Calculated properties

[r2SCAN + T-matrix and Boltzmann transport] zinc-blende GaP [F-43m], S on P's site, charge +1, no free-carrier scattering, 1e20 defects/cm³ (remark: this method missed its lab check on dopants that give free carriers; the defect's scattering is probably a little low): mean phonon-defect scattering rate from the force-constant change alone (0.5 THz) = 0.00092 ns⁻¹, mean phonon-defect scattering rate from the force-constant change alone (1 THz) = 0.018 ns⁻¹, mean phonon-defect scattering rate from the force-constant change alone (1.5 THz) = 0.15 ns⁻¹, mean phonon-defect scattering rate from the force-constant change alone (2 THz) = 1.1 ns⁻¹, mean phonon-defect scattering rate from the force-constant change alone (3 THz) = 17 ns⁻¹
[PBEsol ΔSCF on r2SCAN+rVV10 geometries] TaN(100) (cubic, clean, distorted), N atom (bonded to H and 2 Si, and to Ta of the surface) of intact adsorbed SiMe3(NHSiMe3), adsorbed at a surface density of 0.65 × 10¹⁴ per cm² (remark: not checked against measurements; the thin slab distorts; the surface is metastable, as it has a lower form; the slab is probably too thin, so it may be 0.4 eV off; at best metastable, as a reacted form is lower; the hole is probably overscreened in this small cell): core-level N 1s binding-energy shift (relative to N bonded to H and 2 Si in gaseous SiMe3(NHSiMe3), after adding the adsorbate-free surface's work function) = 0.00 eV
[collision-limit rate theory on ωB97M-V//ωB97X-D3(BJ)] metathesis reaction MoOF4 + Al(CH3)2Cl → MoOClF3 + Al(CH3)2F in the gas phase (remark: not checked against measurements; no saddle was found, and the real rate may be far lower): log10 of an upper bound on the reaction probability per collision (100 °C, high-pressure limit) = -0.1, log10 of an upper bound on the reaction probability per collision (200 °C, high-pressure limit) = -0.1, log10 of an upper bound on the reaction probability per collision (300 °C, high-pressure limit) = -0.1, log10 of an upper bound on the reaction probability per collision (400 °C, high-pressure limit) = -0.1
[ωB97M-V//ωB97X-D3(BJ)] gaseous WMe3⁻, triplet, anion of: trimethyltungsten (remark: the singlet is spin-contaminated, so the true gap is probably about twice this; spin-contaminated): electronic energy of the singlet relative to the triplet = 0.41 eV
[RPBE//rev-vdW-DF2] Langmuir–Hinshelwood step cyclo[CH(O)CH2CHCHCHCHCH2CH](a) + O(a) → cyclo[C(O)CH2CHCHCHCHCH2CH](a) + OH(a) over Cu(111) (remark: not checked against measurements): reaction energy (each species adsorbed separately) = -0.88 eV
[HSE06] O vacancy near an interface of the Hf0.5Zr0.5O2/SiO2/Si(001) stack, 0.1 Å into the amorphous Hf0.5Zr0.5O2 from interface 3, the second interface of SiO2 with Hf0.5Zr0.5O2, at a site bonded to 1 Si + 1 Zr (remark: one site in one model; a lower structure may be missing; this method missed its lab check): effective correlation energy U (charge +1) = -1.63 eV
[r2SCAN+rVV10] initially clean, siloxane-capped alpha-quartz SiO2(0001) after adsorption of 4.9 × 10¹⁴ HCl molecules/cm², surface unit cell of 1.44 nm² (remark: a rebuilt layer, which a real surface needn't reach; from a provisional projection): mean Cl-Si ICOHP (added Cl bonded to 1 Si) = -7.56 eV, mean Cl-Si bond order ICOBI (added Cl bonded to 1 Si) = 0.83
[r2SCAN with a full core hole] amorphous In-Ga-Zn oxide (In:Ga:Zn = 1:3:6), O atom (neighbours Zn at 1.91 Å (which has 4 O), Zn at 1.98 Å (4 O), Zn at 1.99 Å (4 O), Zn at 2.08 Å (5 O)), defect-free, quenched sample 1, 1 eV broadening, energy scale calibrated to ZnO's measured peak (remark: such values missed their lab check; a learned potential made the glass): onset of the O K-edge absorption (where the cross-section reaches 0.25 Mb) = 532.00 eV, centroid of the O K-edge absorption (over 528 to 548 eV) = 538.43 eV, peak energy of the O K-edge absorption (the only peak) = 536.0 eV
[scalar-relativistic MP2] an isolated pair of neutral Be and Hf atoms, lowest electronic state found, relative to the separate atoms (remark: not checked against measurements; lacks spin-orbit coupling, which matters here): interaction energy (1.3 Å apart) = 9.465 eV, interaction energy (1.4 Å apart) = 6.408 eV, interaction energy (1.5 Å apart) = 4.412 eV, interaction energy (1.6 Å apart) = 3.038 eV, interaction energy (1.8 Å apart) = 1.404 eV, interaction energy (2 Å apart) = 0.344 eV
[ωB97M-V/C-PCM//B3LYP-D4] the aqueous oxidation of the Si-H bond of Si(AsH2)(SiH3)(OH)-H (a cluster model of silicon with arsenic) by H2O2, 3 further explicit waters, etchant at 1 mol/L, multistep oxidation (remark: this method missed its lab check; the change with temperature is unreliable): log10 of the Eyring rate per bond in s⁻¹ (80 °C, 1 mol/L of etchant) = -8.3
[HSE06] O-vacancy defect near the interface of an amorphous Al2O3 film on amorphous SiO2, 3.0 Å from interface 2 in a-SiO2, coordinated by 2 Si (remark: one site in one model): net spin moment (charge state +2) = 0.00 μB, shortest distance across the vacancy, Si-Si (charge state +2) = 5.13 Å
[rev-vdW-DF2] pristine W(110), ordered monolayer of the thiol C7H8S (R-SH → RS* + ½ H2, R = benzyl) (remark: not checked against measurements; a small difference, which magnifies errors): reaction energy per added molecule (on going from 3.54 to 4.04 per nm², negative if favourable) = -2.4 eV, reaction energy per added molecule (on going from 4.04 to 4.72 per nm², negative if favourable) = -2.5 eV
[optB88-vdW//rev-vdW-DF2] reaction 3/2 NiAl(s) + Ni(EtCp)2(g) → 1/2 Ni5Al3(s) + 19/2 C(s) + 9/2 CH4(g) (remark: this method missed its lab check, putting depositions too far uphill): electronic reaction energy = -6.22 eV, reaction free energy with each gas at 1 bar (200 °C) = -8.25 eV, reaction free energy with each gas at 1 bar (300 °C) = -8.62 eV, reaction free energy with each gas at 1 bar (400 °C) = -8.97 eV
[rev-vdW-DF2] SiBr3CH3 adsorbed on Si-terminated tetragonal MoSi2(112) (remark: this method missed its lab check): adsorption energy (negative if bound) = -0.54 eV, formation energy (against CH4(g), SiH4(g), HBr(g) and H2(g)) = -2.78 eV
[DD-PBE0 + transition-state theory with r2SCAN prefactors] V_O defect in amorphous In-Ga-Zn oxide, In/Ga/Zn = 4/1/1, structure 4, 174 atoms per cell (remark: a learned potential made the glass; not checked against measurements; corrected for the glass's own relaxation): activation energy of the defect's diffusivity (charge +2, 100 to 400 °C) = 1.58 eV, log10 of the diffusivity's Arrhenius prefactor in cm²/s (charge +2, 100 to 400 °C) = 0.0
[a collision-limit estimate on ωB97M-V//PBE0-D3(BJ) with Lindemann falloff] the gas-phase reaction Ir(acac)(cod) → Ir(cod) + acac, acac: acetylacetonate, cod: 1,5-cyclooctadiene (remark: not checked against measurements): log10 of an upper bound on the rate constant in s⁻¹ (300 °C, in 100 Pa of N2) = -23.0
[ωB97M-V//ωB97X-D3(BJ)] gas-phase dissociative electron attachment e⁻ + ZrCl3(NHtBu) → ZrCl2(NHtBu)⁻ + Cl (remark: not checked against measurements): thermochemical threshold energy at 0 K = 4.16 eV
[r2SCAN+rVV10 with HSE06 band edges] 3R-MoS2, In incorporated on the Mo sublattice, chemical potentials referenced to the elemental phases (remark: not checked against measurements): formation energy with Fermi level in mid gap = 4.92 eV, most stable charge with Fermi level in mid gap = -1 e
[HSE06 on r2SCAN geometries] amorphous InGaZnO4, Zn atom (bonded to 5 O; 3.48 Å from the defect) at an O vacancy (charge 0; the missing O was bonded to 2 Ga and 1 Zn; nearest metals Ga at 2.3 Å, Zn at 2.7 Å, Ga at 3.1 Å, Ga at 3.2 Å and Zn at 3.5 Å) (remark: such values missed their lab check; a learned potential made the glass; includes a lasting rearrangement of the glass): quadrupole coupling C_Q of ⁶⁷Zn = 11.1 MHz
[r2SCAN + a Boltzmann size-effect model] Os2Al3 [#139], J ⟂ [100] within the (001) surface plane, single crystal, Fuchs-Sondheimer-type diffuse surfaces with p = 0 (remark: not checked against measurements; its bulk resistivity comes from a calculation that missed its lab check): thin-film resistivity at 295 K (5 nm thick) = 13.0 μΩ cm, thin-film resistivity at 295 K (10 nm thick) = 11.5 μΩ cm, thin-film resistivity at 295 K (20 nm thick) = 10.7 μΩ cm
[transition-state theory on RPBE with r2SCAN+rVV10's prefactor] a single Rh adatom on one layer of pseudomorphic Rh on Ru(0001) (remark: not checked against measurements; the added element's arrangement is assumed; only a scale, as the barrier is under 3 kT): rate per path of hopping in the easiest direction (400 °C) = 1.4e+11 s⁻¹
[harmonic transition-state theory on optB88-vdW//rev-vdW-DF2] breakdown of CH3CH(CH2)NC(CH2)NC(CH3)CH3 already adsorbed on Ni/Si-terminated NiSi(111) into CH3CH(CH2)NC(CH2)N* and CH3CCH3* (remark: the same calculation in rev-vdW-DF2 missed its lab check on barriers): log10 of the backward rate constant in s⁻¹ (300 °C, per site at unit coverages) = 4.9
[RPBE] a single W adatom on Al(111), unreacted with the surface (remark: the same calculation in r2SCAN+rVV10 missed its lab check): binding energy against the free atom (positive if bound) = 3.62 eV
[harmonic transition-state theory on optB88-vdW//rev-vdW-DF2] the reaction chain-C6* → CCCCC* + C* on Al-terminated Al3Ti(110), chain-C6: a chain of bare carbon atoms (remark: the same calculation in rev-vdW-DF2 missed its lab check on barriers; the barrier may be too low, as DFT didn't follow the whole path): log10 of the forward rate constant in s⁻¹ (200 °C) = 0.0, log10 of the forward rate constant in s⁻¹ (300 °C) = 2.3, log10 of the forward rate constant in s⁻¹ (400 °C) = 3.8, log10 of the backward rate constant in s⁻¹ (300 °C, per site at unit coverages) = 5.0